First-principles data

formula, space group, system, method, remark, result
Ag₂SbSnTe₄, P2/m, -, SOGGA, -, DOS near EF (about ±0.4 eV) 0.332 states/eV per atom
Hf2Ta3Mo3C8, P1, -, r²SCAN, -, lattice parameter a 3.143 angstrom; unit cell dimension b 7.122 angstrom; unit-cell parameter c 8.354 angstrom
AlHSiSr, -, "(112̄0)-cut slab, around 8 angstroms thick, outermost hydrogen swapped out for bromine", HSE06, -, computed band gap 1.1 eV
RbMgBiCl6, P312, "neutral H interstitial, 27-atom cell", M08-SO, doubtful, computed largest energy gap near the Fermi level 4.116 eV
Al₆InN₈Sc, P3m1, "point defect V_N[0] (site 1 of 8), supercell of 64 atoms", LDA, doubtful, cell spin magnetic moment 0.000 μ_B; maximum local spin moment 0.000 μ_B
Al₇As₆N, R3, "point defect V_Al[0] (site 3 of 3), supercell of 42 atoms", revM06, -, maximum local spin moment 0.353 μ_B
4Hc-tantalum(IV) selenide, -, "point defect Cd_Ta (site 1 of 2), sublattice concentration 1/12", r2SCAN+D3(BJ), -, lattice parameter a 3.481 angstrom; unit-cell parameter c 25.64 angstrom; mean dopant-site bond length (CN = 6) 2.798 angstrom; per-atom volume change ΔV/V0 1.920 %
Al₂AsB₂N₃, Cm, -, optB88-vdW, doubtful: it includes the strain energy of another functional's geometry, E_f -0.7 eV/atom